{"formula": "Ta2CoAl3", "sg": "R-3m", "xc": "DFT (PBEsol)", "volume [Å³/atom]": 14.4}
{"formula": "BaMg6Al2", "sg": "P4/mmm", "xc": "OFR2", "volume [Å³/atom]": 24.5}
{"formula": "hcp Ar", "sg": "P63/mmc", "case": "at 2 GPa", "xc": "rVV10", "volume [Å³/atom]": 27.8}
{"formula": "Co2TiSi2", "sg": "I4/mmm", "xc": "vdW-DF3-opt2", "volume [Å³/atom]": 12.6}
{"formula": "CaCu2ScSi2", "sg": "P-3m1", "xc": "DFT-LDA", "volume [Å³/atom]": 16.6}
{"formula": "AgAuIn4Sc6", "sg": "I4/mmm", "xc": "DFT (PBEsol)", "volume [Å³/atom]": 20.8}
{"formula": "CdIn2N4Si", "sg": "I-42m", "xc": "PET-OMat-S (machine-learned potential)", "volume [Å³/atom]": 14.0}
{"formula": "Ba2NiO6Pd", "sg": "P3m1", "xc": "DFT (PBEsol)", "volume [Å³/atom]": 13.8}